DFT results

r2SCAN meta-GGA run on MgVFe₄ (F4̄3m, no. 216) (remark: doubtful) finished: magnetic moment = 1.16 μB/atom
r2SCAN meta-GGA run on LiAuAl2S4 (I-4) finished: formation energy = -1.12 eV/atom